1. the reaction IrF6* + BH2* → IrF5* + BH2F* on Ir(111): harmonic transition-state theory on optB88-vdW//rev-vdW-DF2 (remark: the same calculation in rev-vdW-DF2 missed its lab check on barriers; a reactant or product has no intact minimum; further bonds break past the saddle) log₁₀(k1/s⁻¹), forward step, per site with θ = 1 for each adsorbed reactant, T = 200 °C 8.5, log₁₀(k1/s⁻¹), forward step, per site with θ = 1 for each adsorbed reactant, T = 300 °C 9.2, log₁₀(k1/s⁻¹), forward step, per site with θ = 1 for each adsorbed reactant, T = 400 °C 9.7
2. the reaction CH2* → CH* + H* on Rh(211): harmonic transition-state theory on optB88-vdW//rev-vdW-DF2 (remark: the same calculation in rev-vdW-DF2 missed its lab check on barriers) log10 of the forward rate constant in s⁻¹ at 200 °C 10.2, log10 of the forward rate constant in s⁻¹ at 300 °C 10.7, log10 of the forward rate constant in s⁻¹ at 400 °C 11.0, log10 of the reverse reaction rate per site in s⁻¹ at unit coverages and 300 °C 6.5
3. the reaction CH3NH* → CH2NH* + H* on N/Ti-terminated TiN(100): harmonic transition-state theory on RPBE//rev-vdW-DF2 log10 of the forward rate constant in s⁻¹ at 200 °C 0.9, log10 of the forward rate constant in s⁻¹ at 300 °C 2.8, log10 of the forward rate constant in s⁻¹ at 400 °C 4.2, log10 of the reverse reaction rate per site in s⁻¹ at unit coverages and 300 °C 11.8
4. bond scission of adsorbed Mo(C2H5)F2 that gives Mo(C2H5)F* and F* on molybdenum (110): harmonic transition-state theory on rev-vdW-DF2 (remark: this method missed its lab check on barriers; the saddle has no imaginary mode on a rigid slab) log10 of the forward rate constant in s⁻¹ at 200 °C 8.4, log10 of the forward rate constant in s⁻¹ at 300 °C 9.2, log10 of the forward rate constant in s⁻¹ at 400 °C 9.8, log10 of the reverse reaction rate per site in s⁻¹ at unit coverages and 300 °C 5.4